an unsupported (101) nanosheet comprising 8 cationic layers of orthorhombic Pca21-Hf0.5Zr0.5O2 (polar axis c, Hf and Zr in alternate planes, with 1 × (3 O replaced by 2 N) on each face per 37 Å² cell, faces named by its polarization as cut) was studied in r2SCAN+rVV10 (remark: not checked against measurements; the film left that phase as it relaxed, and what it became depends on the search; the bare film is only metastable), where its energy change from the bare film (per 3 O replaced by 2 N, taking up NH3 and giving off H2O, negative if favorable) equals 4.206 eV. Within r2SCAN on r2SCAN+rVV10 geometries, an unsupported (001) nanosheet comprising 6 cationic layers of orthorhombic Pca21-HfO2 (1 HF added per 26 Å² cell on each of the two surfaces, polar c axis, (+) and (−) faces those of the as-cut slab) (remark: not checked against measurements; the film left that phase as it relaxed, and what it became depends on the search; rough, as the bare film leaves this phase) is found to have an energy change from the bare film (per HF taken up, negative if favorable) of -2.475 eV. a substrate-free ZrO2 film 8 cation layers thick, cut parallel to the (112) plane of the tetragonal P42/nmc crystal (O exchanged for NH on both surfaces at 1 per 37 Å² each, indexed to lattice parameters 3.6, 3.6 and 5.2 Å) was studied in r2SCAN on r2SCAN+rVV10 geometries (remark: not checked against measurements; the bare film is only metastable), where its energy change from the bare film (per O replaced by NH, taking up NH3 and giving off H2O, negative if favorable) equals 0.969 eV.